{"formula": "Al2 Rh2 Si1", "sg": "No. 164", "xc": "PET-MAD-S 1.6 (machine-learned potential)", "atomic volume [Å^3/atom]": 15}
{"formula": "Cu2 Mn2 Rb2 S1 Te3", "sg": "No. 5", "xc": "DFT-LDA", "remark": "not the ground state; doubtful: it includes the strain energy of another functional's geometry", "enthalpy of mixing ΔH_mix from the I-4m2 end members RbCuMnTe2 and RbCuMnS2 [meV/atom]": 17.85}
{"formula": "YCuS2", "sg": "P212121", "case": "(001) surface, 6.2 Å film", "xc": "HISS", "E_vac − E_CBM [eV]": 3.7}
{"formula": "Ba2Mg6Ge3", "sg": "P31m", "case": "Ga substituting for Ge, 1 in 9", "xc": "r²SCAN+SOC", "remark": "doubtful: it includes the strain energy of another functional's geometry", "substitutional energy [eV]": 0.6}
{"formula": "Ag1 B1 C4 N3 P1", "sg": "No. 160", "xc": "DFT (r2SCAN)", "bulk modulus K [GPa]": 36}
{"formula": "In2 La3 Zn1", "sg": "No. 123", "case": "(110) surface, 10.6 Å thick", "xc": "hybrid DFT (HSE06)", "remark": "doubtful: it includes the strain energy of another functional's geometry", "surface energy per unit area [J/m^2]": 0.8}
{"formula": "N4 Nb1 O2 Ta1 Y2", "sg": "No. 6", "xc": "hybrid DFT (HSE06)", "bulk modulus K [GPa]": 182}
{"formula": "S3 Se1 Ta1 W1", "case": "nitrogen at the sulfur position (N_S) (site 1 of 3) in a sheet, 1 out of 18", "xc": "DFT (r2SCAN)", "remark": "doubtful", "work function Φ [eV]": 5.7}